First-principles data

| crystal | case | method | remark | result |
|---|---|---|---|---|
| clean ZrN(100) surface with an adsorbed Bi_4 cluster | most stable three-dimensional or standing geometry | r2SCAN+rVV10 | the program warned about an electronic state | shortest Bi-Bi distance within the cluster 3.00 Å; shortest distance to a surface N atom 2.84 Å; net Bader charge on the cluster -1.62 e; net Hirshfeld spin moment on the cluster 0.0 μB; adhesion energy against the free cluster frozen in this shape (positive if bound) 5.88 eV |
| Bi_4 on clean Si(100)-p(2×2) with buckled dimers | most stable three-dimensional or standing geometry | r2SCAN+rVV10 | - | shortest Bi-Bi distance within the cluster 3.01 Å; shortest distance to a surface Si atom 2.68 Å; net Hirshfeld spin moment on the cluster 0.0 μB; adhesion energy against the free cluster frozen in this shape (positive if bound) 6.67 eV |
| 6-atom Bi cluster on β-Si3N4(10-10) with 4.5 NH2 and 4.5 NH per nm² | most favorable lying-down configuration | r2SCAN+rVV10 | - | shortest Bi-Bi distance within the cluster 2.89 Å; shortest distance to a surface N atom 2.59 Å; net Bader charge on the cluster -0.01 e; net Hirshfeld spin moment on the cluster 0.0 μB; adhesion energy against the free cluster frozen in this shape (positive if bound) 1.82 eV |